Computed values

Within DFT-r2SCAN, an O atom (of a hydroxyl; neighbours Zn at 2.08 Å (which has 4 O), In at 2.22 Å (6 O), In at 2.25 Å (6 O); H at 0.971 Å; 0.97 Å from the defect) at interstitial H (charge +1; as a hydroxyl; nearest metals In at 2.7 Å, Zn at 2.8 Å, In at 2.8 Å, In at 3.1 Å and In at 3.1 Å) in non-crystalline InGaZnO₄ formed by cooling at 270 kelvin per picosecond (remark: such values missed their lab check; a learned potential made the glass; includes a lasting rearrangement of the glass) is found to have a ¹⁷O quadrupole coupling C_Q (eQV_zz/h) of -6.44 MHz and a quadrupolar asymmetry of 0.11.
Within LAK on r²SCAN geometries, an O atom (bonded to 3 In and 1 Ga; 3.79 Å from the defect) at an O vacancy holding one H (charge -1; as H on metal; the missing O was bonded to 4 In; nearest metals In at 1.7 Å, In at 1.9 Å, In at 2.2 Å, In at 3.1 Å and In at 3.7 Å) in a-In–Ga–Zn–O with cation ratio In:Ga:Zn = 10:1:1 (remark: such values missed their lab check; a learned potential made the glass; it may ionize in a larger cell; metals trap two of the electrons, and in HSE06 such forms are almost never as stable as charge +1) is found to have a ¹⁷O quadrupole coupling C_Q (eQV_zz/h) of -1.95 MHz.
Within DFT-r2SCAN, an O atom (bonded to 2 Ga and 1 Zn; 2.44 Å from the defect) at an O vacancy (charge +2; the missing O was bonded to 2 In, 1 Ga and 1 Zn; nearest metals In at 2.1 Å, Ga at 2.2 Å, Zn at 2.5 Å, Zn at 3.6 Å and In at 3.6 Å) in amorphous In-Ga-Zn oxide (In:Ga:Zn = 1:3:2) (remark: such values missed their lab check; a learned potential made the glass) is found to have a ¹⁷O quadrupole coupling C_Q (eQV_zz/h) of 5.39 MHz and a quadrupolar asymmetry of 0.38.
Within LAK on r²SCAN geometries, an O atom (bonded to 1 In and 3 Zn; to 4 Zn without the defect; 2.29 Å from the defect) at an O vacancy (charge 0; the missing O was bonded to 1 In and 3 Zn; nearest metals Zn at 1.8 Å, Zn at 1.8 Å, Zn at 1.8 Å, In at 2.2 Å and Zn at 3.1 Å) in a-InZnO (In:Zn = 1:3) (remark: such values missed their lab check; a learned potential made the glass; includes a lasting rearrangement of the glass) is found to have a ¹⁷O quadrupole coupling C_Q (eQV_zz/h) of 1.72 MHz.
An O atom (bonded to 4 In; to 3 In without the defect; 3.47 Å from the defect) at an O vacancy holding one H (charge +1; as H on metal; the missing O was bonded to 4 In; nearest metals In at 2.1 Å, In at 2.1 Å, In at 2.4 Å, In at 2.5 Å and In at 3.6 Å) in a-InZnO (In:Zn = 1:1) was studied in LAK on r²SCAN geometries (remark: such values missed their lab check; a learned potential made the glass), where its ¹⁷O quadrupole coupling C_Q (eQV_zz/h) equals 2.98 MHz.
Within LAK on r²SCAN geometries, an O atom (bonded to 3 In and 1 Zn at 2.10 to 2.14 Å) in a-In–Ga–Zn–O with cation ratio In:Ga:Zn = 5:1:3 (defect-free, quenched sample 4) (remark: such values missed their lab check; a learned potential made the glass) is found to have a ¹⁷O quadrupole coupling C_Q (eQV_zz/h) of -2.76 MHz.
An O atom (bonded to 3 In; to 4 In without the defect; 3.20 Å from the defect) at interstitial H (charge -1; as H on metal; nearest metals In at 1.9 Å, In at 2.0 Å, In at 2.7 Å, In at 2.9 Å and In at 3.4 Å) in a-InZnO (In:Zn = 5:1) was studied in LAK on r²SCAN geometries (remark: such values missed their lab check; a learned potential made the glass; usually not the lowest form at this charge; includes a lasting rearrangement of the glass), where its ¹⁷O quadrupole coupling C_Q (eQV_zz/h) equals 3.53 MHz.
Within DFT-r2SCAN, an O atom (bonded to 2 In and 1 Ga; 2.62 Å from the defect) at an O vacancy (charge +2; the missing O was bonded to 2 In and 2 Ga; nearest metals Ga at 2.2 Å, In at 2.6 Å, In at 2.7 Å, Ga at 2.7 Å and Ga at 3.4 Å) in a-InGaO (In:Ga = 2:1) (remark: such values missed their lab check; a learned potential made the glass) is found to have a ¹⁷O quadrupole coupling C_Q (eQV_zz/h) of 5.72 MHz and a quadrupolar asymmetry of 0.48.
An O atom (bonded to 1 Ga and 3 Zn; 3.69 Å from the defect) at an O vacancy holding one H (charge +1; as H on metal; the missing O was bonded to 1 Ga and 2 Zn; nearest metals Ga at 1.8 Å, Zn at 1.9 Å, Zn at 2.3 Å, Zn at 2.6 Å and Ga at 3.3 Å) in amorphous In-Ga-Zn oxide (In:Ga:Zn = 1:3:6) was studied in HSE06 on r²SCAN geometries (remark: such values missed their lab check; a learned potential made the glass; the sign means little, as η is near 1), where its ¹⁷O quadrupole coupling C_Q (eQV_zz/h) equals 2.02 MHz.
An O atom (bonded to 1 In, 1 Ga and 2 Zn; 3.79 Å from the defect) at an O vacancy (charge +2; the missing O was bonded to 2 In and 2 Zn; nearest metals Zn at 2.0 Å, In at 2.4 Å, In at 2.4 Å, Zn at 3.0 Å and Ga at 3.4 Å) in a-In–Ga–Zn–O with cation ratio In:Ga:Zn = 1:1:2 was studied in HSE06 on r²SCAN geometries (remark: such values missed their lab check; a learned potential made the glass; includes a lasting rearrangement of the glass; the sign means little, as η is near 1), where its ¹⁷O quadrupole coupling C_Q (eQV_zz/h) equals 3.79 MHz.
An O atom (bonded to 2 Ga and 1 Zn at 1.86 to 1.96 Å) (the lower in coupling of 2 such) in amorphous Ga-Zn oxide (Ga:Zn = 1:1) (defect-free, quenched sample 1) was studied in DFT-r2SCAN (remark: such values missed their lab check; a learned potential made the glass), where its ¹⁷O quadrupole coupling C_Q (eQV_zz/h) equals 6.06 MHz and its quadrupolar asymmetry equals 0.68.
An O atom (bonded to 1 In, 1 Ga and 1 Zn; 3.23 Å from the defect) at an O vacancy holding one H (charge -1; as H on metal; the missing O was bonded to 1 In, 1 Ga and 2 Zn; nearest metals Zn at 1.6 Å, In at 2.0 Å, In at 2.2 Å, Zn at 2.3 Å and Ga at 3.0 Å) in a-In–Ga–Zn–O with cation ratio In:Ga:Zn = 4:2:3 was studied in DFT-r2SCAN (remark: such values missed their lab check; a learned potential made the glass; it may ionize in a larger cell; metals trap two of the electrons, and in HSE06 such forms are almost never as stable as charge +1), where its ¹⁷O quadrupole coupling C_Q (eQV_zz/h) equals 5.85 MHz and its quadrupolar asymmetry equals 0.18.
Within DFT-r2SCAN, an O atom (bonded to 3 In; 3.40 Å from the defect) at an O vacancy holding one H (charge -1; as H on metal; the missing O was bonded to 3 In; nearest metals In at 1.4 Å, In at 1.9 Å, In at 2.3 Å, In at 3.1 Å and In at 3.8 Å) in non-crystalline In₂O₃ (remark: such values missed their lab check; a learned potential made the glass; metals trap two of the electrons, and in HSE06 such forms are almost never as stable as charge +1) is found to have a ¹⁷O quadrupole coupling C_Q (eQV_zz/h) of 5.53 MHz and a quadrupolar asymmetry of 0.29.
Within LAK on r²SCAN geometries, an O atom (bonded to 3 In and 1 Zn at 1.96 to 2.30 Å) in a-In–Ga–Zn–O with cation ratio In:Ga:Zn = 2:1:1 (defect-free, quenched sample 4) (remark: such values missed their lab check; a learned potential made the glass) is found to have a ¹⁷O quadrupole coupling C_Q (eQV_zz/h) of -2.08 MHz.
Within DFT-r2SCAN, an O atom (neighbours Zn at 2.04 Å (which has 4 O), In at 2.06 Å (5 O), In at 2.25 Å (5 O), Zn at 2.27 Å (4 O); 2.63 Å from the defect) at interstitial H (charge -1; as H on metal; nearest metals Ga at 1.7 Å, Zn at 1.7 Å, In at 3.0 Å, Ga at 3.0 Å and In at 3.2 Å) in a-In–Ga–Zn–O with cation ratio In:Ga:Zn = 2:2:1 (remark: such values missed their lab check; a learned potential made the glass; usually not the lowest form at this charge; includes a lasting rearrangement of the glass) is found to have a ¹⁷O quadrupole coupling C_Q (eQV_zz/h) of 2.77 MHz and a quadrupolar asymmetry of 0.84.
Within HSE06 on r²SCAN geometries, an O atom (bonded to 1 In, 1 Ga and 2 Zn; to 1 Ga and 2 Zn without the defect; 3.42 Å from the defect) at an O vacancy (charge 0; the missing O was bonded to 1 In, 1 Ga and 2 Zn; nearest metals Zn at 1.7 Å, In at 1.7 Å, Ga at 2.0 Å, Zn at 2.4 Å and Zn at 3.5 Å) in a-In–Ga–Zn–O with cation ratio In:Ga:Zn = 2:1:3 (remark: such values missed their lab check; a learned potential made the glass; it may ionize in a larger cell; includes a lasting rearrangement of the glass) is found to have a ¹⁷O quadrupole coupling C_Q (eQV_zz/h) of -2.82 MHz.
Within HSE06 on r²SCAN geometries, an O atom (bonded to 3 Ga; 3.16 Å from the defect) at an O vacancy holding one H (charge +1; as H on metal; the missing O was bonded to 3 Ga; nearest metals Ga at 1.7 Å, Ga at 1.9 Å, Ga at 2.5 Å, Ga at 3.1 Å and Ga at 3.5 Å) in non-crystalline Ga₂O₃ (remark: such values missed their lab check; a learned potential made the glass) is found to have a ¹⁷O quadrupole coupling C_Q (eQV_zz/h) of 6.20 MHz.
Within DFT-r2SCAN, an O atom (bonded to 1 In and 3 Ga; 3.10 Å from the defect) at interstitial H (charge +1; as a hydroxyl; nearest metals In at 2.8 Å, Ga at 2.9 Å, In at 2.9 Å, In at 3.1 Å and In at 3.1 Å) in a-InGaO (In:Ga = 3:1) (remark: such values missed their lab check; a learned potential made the glass; includes a lasting rearrangement of the glass) is found to have a ¹⁷O quadrupole coupling C_Q (eQV_zz/h) of 4.31 MHz and a quadrupolar asymmetry of 0.54.
Within HSE06 on r²SCAN geometries, an O atom (bonded to 1 Ga and 3 Zn at 1.85 to 2.12 Å) in a-GaZnO (Ga:Zn = 1:5) (defect-free, quenched sample 2) (remark: such values missed their lab check; a learned potential made the glass) is found to have a ¹⁷O quadrupole coupling C_Q (eQV_zz/h) of -4.02 MHz.
An O atom (bonded to 4 Zn; 3.04 Å from the defect) at interstitial H (charge -1; as a hydroxyl; nearest metals Zn at 2.3 Å, Zn at 2.4 Å, Zn at 2.5 Å, In at 2.8 Å and Zn at 3.0 Å) in a-InZnO (In:Zn = 1:2) was studied in HSE06 on r²SCAN geometries (remark: such values missed their lab check; a learned potential made the glass; metals trap two of the electrons, and in HSE06 such forms are almost never as stable as charge +1), where its ¹⁷O quadrupole coupling C_Q (eQV_zz/h) equals 2.40 MHz.
An O atom (bonded to 2 Ga and 1 Zn at 1.85 to 1.99 Å) in amorphous Ga-Zn oxide (Ga:Zn = 5:1) (defect-free, quenched sample 1) was studied in r²SCAN with semicore states (remark: such values missed their lab check; a learned potential made the glass), where its ¹⁷O quadrupole coupling C_Q (eQV_zz/h) equals 3.06 MHz.